Simulation summary

Formula  Symmetry  Theory  Remark  Result
O3-NaCoO$_{2}$  -  DFT-PBEsol  -  average volume per atom 9.3 Å3/atom
Hf$_{3}$TiN$_{4}$  P4/mmm  DFT-PBEsol  without LO-TO splitting  ω$_{max}$(Γ) 656 1/cm